Simulation summary

DFT (PBEsol) predicts that Ru₂NiAl₃ (Cmmm) has an average volume per atom of 13 Å³/atom.
DFT (LDA) predicts that Cd3PbSTe3 (P3m1) has an average volume per atom of 33 Å³/atom.
r2SCAN+D3(BJ)-ATM gives KRhTe₂ (P3̄m1) an average volume per atom of 28 Å³/atom.
DFT (LDA) gives TiSTe (P3m1) an average volume per atom of 22 Å³/atom.
DFT (r2SCAN) predicts that InGa₂Al₂N₅ (Imm2) has an average volume per atom of 12 Å³/atom.
r2SCAN+rVV10+SOC gives GaB₄P₄Sb (I4̄) an average volume per atom of 14 Å³/atom.
vdW-DF-C09 predicts that NaAg₄Br₅ (I4/mmm) (under biaxial strain of -0.8% in the (001) plane) has an average volume per atom of 23 Å³/atom.
hybrid DFT (HSE06) gives HfZrMo3Cr (R3m) an average volume per atom of 17 Å³/atom.
OFR2 gives YNi₄Sn (Cmmm) an average volume per atom of 15 Å³/atom.
MACE-MPA-0 (machine-learned potential) gives Na4LiI5 (R-3m) an average volume per atom of 33 Å³/atom.
DFT (PBEsol) predicts that GeSi₂N₄ (Fd3̄m) (P = 5 GPa) has an average volume per atom of 9 Å³/atom.
PET-MAD-S 1.6 (machine-learned potential) gives CsZn₄P₂As (P4/mmm) an average volume per atom of 22 Å³/atom.
rev-vdW-DF2 predicts that TaNbBi₂ (Pmm2) (under biaxial strain of -2% in the (010) plane) has an average volume per atom of 23 Å³/atom.
rev-vdW-DF2 predicts that SrBiBS₄ (C2/m) has an average volume per atom of 23 Å³/atom.
HISS+SOC gives rock-salt HfC (Fm3̄m) (under biaxial strain of +1% in the (111) plane) an average volume per atom of 13 Å³/atom.
DFT (PBEsol) gives CuAl₂BiSe₂ (I4̄m2) an average volume per atom of 25 Å³/atom.
DFT (PBEsol) predicts that VFe₄AlSi₂ (R3̄m) (under biaxial strain of -2.25% in the (101̄0) plane) has an average volume per atom of 10 Å³/atom.
hybrid DFT (HSE06) gives Sc₄Sb₃S (Cmmm) an average volume per atom of 23 Å³/atom.
DFT (LDA) predicts that Sc₆TaVO₂ (Fm3̄m) has an average volume per atom of 16 Å³/atom.
DFT (r2SCAN) predicts that Y₃GeTe₂ (P3̄m1) has an average volume per atom of 28 Å³/atom.
hybrid DFT (HSE06) gives Mn₂N (P6₃/mmc) (P = 6 GPa) an average volume per atom of 8 Å³/atom.
DFT (LDA) predicts that Cu₄TiTe₄ (I4̄2m) (uniaxially strained by +1.5% along [110]) has an average volume per atom of 23 Å³/atom.
DFT (LDA) predicts that 1T-VS2 (P-3m1) has an average volume per atom of 16 Å³/atom.
vdW-DF-C09 predicts that SrIn₂ (I4₁/amd) has an average volume per atom of 32 Å³/atom.